First-principles data

We ran PBE+U on monoclinic Sn<sub>2</sub>FeRb<sub>3</sub>O<sub>7</sub> (C2/c, #15) and found that its lattice constant a is 9.795 Å, its lattice constant b is 17.79 Å, its lattice constant c is 8.163 Å and its β of the conventional cell is 126.8 °.

When MoCoSi (F-43m) (on the lattice of HfCoSi) is calculated with PBE, the net magnetic moment is 0.27 μB per atom.

We ran LDA on CaCdI4 (C2/m) (remark: doubtful: it includes the strain energy of another functional's geometry) and found that its formation energy is -1.42 eV per atom.

We ran SevenNet-l3i5 (machine-learned potential) on monoclinic Zn<sub>2</sub>Cd<sub>3</sub>MgO<sub>6</sub> (Cm, #8) (under biaxial strain of +0.8% in the (001) plane) and found that its energy relative to the unstrained cell is 0.782 meV/atom and its mean in-plane stress, positive in tension is 1.063 GPa.

When a 2D slab of CrSnTe<sub>3</sub> is calculated with HSE06, the net magnetic moment is 0.60 μB per atom.

When Pt2Ni2GeSi3 (Pm) (-0.75% uniaxial strain along [100]) is calculated with PET-OMat-S (machine-learned potential), the volume is 14.1 Å³ per atom.

We ran PBEsol on C5Si (P-3m1) and found that its density is 3.397 g/cm³, its mean distance to the nearest neighbour is 1.586 Å, its lattice constant a is 2.715 Å, its lattice constant c is 13.50 Å and its mean distance from the C site to its 4 nearest neighbours is 1.652 Å.

When HfCrN (Cmmm) (+3.38% shear strain between [100] and [001]) is calculated with LDA, the net magnetic moment is 0.00 μB per atom.